Calculations on CuNiCaAs₂ (#119) with r²SCAN yield an unscreened Drude plasma energy of 4.18 eV, a lowest of the three principal unscreened plasma energies of 4.09 eV, a lowest-energy plasmon of 16.15 eV, a plasmonic quality factor −ε1/ε2 at 633 nm of 0.16, a solar energy absorption of an opaque layer of 49 % and a light transmittance τv of a 10 nm layer of 40 %.